Simulation summary

Formula & Space group & Case & Theory & Remark & Result \\
\hline
Pb3Hg2Te5 & C2/m & - & DFT-PBE & - & density of states within about 0.2 eV of the Fermi energy 0.273 states/eV per atom \\
monoclinic Ge₆Si₅Sn & Cm & under uniaxial strain of -2.4% in the [100] direction & HSE06@PBE & - & calculated minimum direct energy gap 0.589 eV \\
monoclinic Cu₂GaInO₄ & P2/m & - & DFT-PBEsol & - & me* 0.47 m₀ \\
AlIn2GaO6 & R3 & - & SevenNet-0 (machine-learned potential) & - & cell volume per atom 11 Å³ per atom \\
tetragonal Br₃Cl₃Cs₂Sn₂ & P4̄m2 & - & PET-OMAD-S (machine-learned potential) & - & formation energy -1.4 eV/atom \\
YGaO3 & P63/mmc & - & DFT-PBEsol & - & speed of sound (longitudinal, polycrystalline) 6.987 km s⁻¹; aggregate shear-wave velocity VS 3.632 km s⁻¹; θD from elastic constants 524.5 K \\
orthorhombic Mo₂Nb & Fmmm & - & DFT-PBEsol & - & cell volume per atom 16 Å³ per atom \\
orthorhombic Mg₄O₇Zn₃ & Imm2 & +3% (010) biaxial strain, out-of-plane dimension fixed & DFT-PBE & doubtful & hole effective mass (harmonic mean over directions) 2.295 m₀ \\
tetragonal Nb₂O₉Pb₃Zr & P4mm & - & DFT-PBEsol & - & density of states within about 0.4 eV of the Fermi energy 0.289 states/eV per atom \\
HfVTi2O8 & Cmm2 & +0.5% biaxial strain in the (100) plane & DFT-PBEsol & - & cell parameter a 6.513 Å; cell parameter along the b axis 6.626 Å; lattice constant c 6.042 Å; volumetric mass density 5.773 g cm⁻³; mean nearest-neighbor separation 1.945 Å; shortest Hf–neighbor distance in the first coordination shell 2.060 Å \\
AlTaO4 & I41/a & - & MS2 & doubtful: it includes the strain energy of another functional's geometry & formation energy -3.0 eV/atom \\
monoclinic Ta₂H (ditantalum hydride) & C2/m & - & optB88-vdW & - & cell volume per atom 13 Å³ per atom \\